DFT results

PBE run on orthorhombic IrPtTaW (Pmm2, No. 25), pressure: 4 GPa finished: volume = 16 A^3/atom
r2SCAN run on YScN2 (P4/mmm) finished: directionally averaged hole effective mass (harmonic mean) = 0.359 mₑ
PBEsol run on CoO₂Pd delafossite finished: mean Fermi speed = 5.238 10⁵ m/s
PBE run on ordered W₀.₅Mo₀.₅S₂, ultrathin sheet, constrained to the WMoSe₄ lattice finished: nearest-neighbor distance averaged over all atoms = 2.443 Å, vertical distance between the top and bottom atoms = 3.051 Å, average S-site bond length (3 nearest neighbors) = 2.449 Å
HSE06@PBE run on orthorhombic ordered Ta₁.₅Nb₀.₅O₅ (Amm2, No. 38), under biaxial strain of -2.4% in the (001) plane finished: calculated lowest direct band-gap energy E_dir = 4.969 eV
PBE run on tetragonal PbTe₂Zn (P-4m2, No. 115) (remark: doubtful) finished: directionally averaged hole effective mass (harmonic mean) = 0.376 mₑ
PBE run on MnS (Fm-3m) (remark: not the ground state) finished: total magnetic moment per atom = 2.1 μB/atom
PBE run on orthorhombic CN₃Nb₃V (Pmm2, No. 25), under uniaxial strain of +1% in the [010] direction finished: calculated band gap = 0.0 eV
r2SCAN run on cubic Na₃TaS₄ (sodium tetrathiotantalate) (P-43m, No. 215) finished: ΔH_f = -1.3 eV per atom
PBE run on orthorhombic KSrVO₄ (potassium strontium vanadate) (Pnma, No. 62), under biaxial strain of +3% in the (100) plane finished: calculated lowest direct band-gap energy E_dir = 3.746 eV
r2SCAN+D3(BJ) run on HfSnS2Se2 (P3m1), -0.75% uniaxial strain along [11-20] finished: mean ε_trans = 0.180 %
PBE run on trigonal ordered CdSe₀.₂₅Te₀.₇₅ (P3m1, No. 156), under biaxial strain of +1% in the (0001) plane (remark: without LO-TO splitting) finished: highest Γ-point phonon frequency = 171 cm⁻¹
PBEsol run on hexagonal Ni₅Sc (P6/mmm, No. 191), -2.4% [0001] uniaxial strain, lateral dimensions fixed finished: total magnetic moment per atom = 0.3 μB/atom
PBEsol run on rhombohedral Ga₂O₆SrTi (R32, No. 155) finished: calculated band gap = 2.0 eV
PBE+U run on rhombohedral AlFeLa₂O₆ (R-3, No. 148) finished: total magnetic moment per atom = 0.5 μB/atom
PBEsol run on tetragonal GeO₆SnTi₂ (P4/mmm, No. 123) finished: lowest optical phonon frequency at Γ (imaginary shown as negative) = -219.8 cm⁻¹